[rev-vdW-DF2] unmodified cobalt (0001), ordered monolayer of the phosphonic acid C12H27O3P (R-PO(OH)2 → RPO3H* + ½ H2, R = dodecyl), molecular coverage 4.76 nm⁻², 1 per periodic cell (remark: this kind of calculation missed its lab check; such tilts were far too large): tilt of the tails from the surface normal = 20 degrees